Simulation summary

Task: estimate the r2SCAN result for Hf2Zr5MoC4N4 (space group Cm) (large pair separation).
Answer: minimum Mo–Mo separation 4.102 Å